Calculated properties

Fe3Zn10P11S36 (space group P1, #1)
functional: r²SCAN+rVV10
net moment: 0.05 μB per atom

Ca2Sb2O7 (space group P21, #4)
functional: r2SCAN
net moment: 0.00 μB per atom

LuScCr4Si4 (space group C2/m)
functional: r2SCAN
net moment: 0.00 μB per atom

NbAlPtO6 (space group P21212, #18)
functional: r2SCAN
net moment: 0.00 μB per atom

SnZnS (space group P-3m1, #164)
functional: r²SCAN+rVV10
net moment: 0.00 μB per atom

Ti5O8 (space group R3, #146)
functional: r²SCAN+U
remark: the magnetic order is undecided
net moment: 0.00 μB per atom

PtMgCa4Si2 (space group I4/mcm, #140)
functional: r2SCAN
net moment: 0.00 μB per atom

Mn2SnBi (space group Pnma)
functional: r2SCAN
net moment: 1.79 μB per atom

TaBF8 (space group C2/m, #12)
functional: r²SCAN+rVV10
net moment: 0.00 μB per atom

PdMn4Nb5 (space group C2, #5)
functional: r2SCAN
net moment: 0.00 μB per atom

GaLaCa3Sb4 (space group P21/c, #14)
functional: r²SCAN+rVV10
net moment: 0.00 μB per atom

Cu2In2O5 (space group P21212)
functional: r²SCAN+U
net moment: 0.00 μB per atom

Al2Te2S (space group R-3m, #166)
functional: r²SCAN+rVV10
net moment: 0.00 μB per atom

Bi4SnCa4 (space group Fd-3m, #227)
functional: r2SCAN
net moment: 0.00 μB per atom

TiNi2SiO6 (space group Pm, #6)
functional: r²SCAN+U
remark: the magnetic order is undecided
net moment: 0.10 μB per atom

Mo2ZrO7 (space group Pnna, #52)
functional: r²SCAN+rVV10
remark: the magnetic order is undecided
net moment: 0.08 μB per atom

MgNi5As4 (space group Cmc21)
functional: r²SCAN+rVV10
net moment: 0.00 μB per atom

Ta3TiO6 (space group P6322, #182)
functional: r²SCAN+U
remark: the magnetic order is undecided
net moment: 0.10 μB per atom

CdZn4O5 (space group Pca21)
functional: r2SCAN
net moment: 0.00 μB per atom

Ir6Ge (space group P21/m, #11)
functional: r2SCAN
net moment: 0.00 μB per atom

Bi4TeS5 (space group P21/c)
functional: r²SCAN+rVV10
net moment: 0.00 μB per atom

VO (space group Cmcm, #63)
functional: HSE06
net moment: 0.00 μB per atom

ScSbN (space group P4mm)
functional: r²SCAN+rVV10
net moment: 0.00 μB per atom

CaBeC2O6 (space group Pc, #7)
functional: r2SCAN
net moment: 0.00 μB per atom